DFT results

| Compound | Case | Method | Remark | Electronic reaction energy [eV] | Reaction free energy with each gas at 1 bar (200 °C) [eV] | Reaction free energy with each gas at 1 bar (300 °C) [eV] | Reaction free energy with each gas at 1 bar (400 °C) [eV] |
|---|---|---|---|---|---|---|---|
| reaction MoOF4(g) + 3 CO(g) → Mo(s) + 2 CF2O(g) + CO2(g) | - | optB88-vdW//rev-vdW-DF2 | this method missed its lab check, putting depositions too far uphill | 0.99 | 2.07 | 2.26 | 2.45 |
| reaction RhCp(CO)2(g) + 5/2 N2H4(g) → Rh(s) + 5 HCN(g) + 2 CO(g) + 5 H2(g) | - | r2SCAN+rVV10//rev-vdW-DF2 | this method missed its lab check, putting depositions too far uphill | 7.50 | 0.28 | -0.91 | -2.11 |
| reaction RuH2(PF3)4(g) → Ru(s) + 4 PF3(g) + H2(g) | - | r2SCAN+rVV10//rev-vdW-DF2 | this method missed its lab check, putting depositions too far uphill | 3.19 | 0.02 | -0.58 | -1.17 |
| reaction Ir(acac)3(g) + 21/2 O2(g) → Ir(s) + 9 CO2(g) + 6 CO(g) + 15/2 H2(g) + 3 H2O(g) | acac: acetylacetonate | RPBE//rev-vdW-DF2 | this method missed its lab check, putting depositions too far uphill | -35.31 | -46.14 | -48.04 | -49.96 |